Computed values

Q: What does RPBE + transition-state theory with r2SCAN vibrations give for Ta on Al's site paired with one Al vacancy in tetragonal Al3Ta (tantalum trialuminide) (space group #139) (D022 structure) (remark: the same calculation in r2SCAN missed its lab check on diffusion in compounds)?
A: The log10(D_defect,c / cm² s⁻¹) at 300 °C is -16.7.

Q: What does r²SCAN give for an O atom (bonded to 1 Ga and 2 Zn; to 1 In, 1 Ga and 2 Zn without the defect; 3.61 Å from the defect) at interstitial H (charge -1; as a hydroxyl; nearest metals Ga at 2.3 Å, Zn at 2.5 Å, Ga at 2.7 Å, Ga at 2.8 Å and Zn at 3.0 Å) in underdense amorphous InGaZnO4 of density 4.75 g/cm³ (remark: such values missed their lab check; a learned potential made the glass; it may ionize in a larger cell; metals trap two of the electrons, and in HSE06 such forms are almost never as stable as charge +1; includes a lasting rearrangement of the glass)?
A: The C_Q (e²qQ/h) of ¹⁷O is 3.04 MHz and the EFG tensor asymmetry is 0.72.